HSE06 run on cubic BN (#216), boron vacancy defect, charge -1, spin 1, about Cs symmetry, nucleus: B with 4 N at 1.51 to 1.58 Å, 1.51 Å from the atom with the most spin, mean of 2 alike (remark: in a test radical the isotropic part was over 25% off the all-electron value) finished: isotropic hyperfine parameter a for ¹¹B = -9.28 MHz, b(¹¹B) (A∥ = a + 2b) = 1.32 MHz
HSE06 at r2SCAN's lattice run on β-N₄Si₃, substitutional boron impurity at the silicon site next to a substitutional oxygen impurity at the nitrogen site, charge 0, Cs symmetry finished: mean B–N distance (defect B to 3 N neighbours) = 1.493 Å, mean O–Si distance (defect O to 2 Si neighbours) = 1.646 Å